Calculated properties

MnGeO3 in C2/m, No. 12 by r2SCAN+U -> formation energy -1.91 eV/atom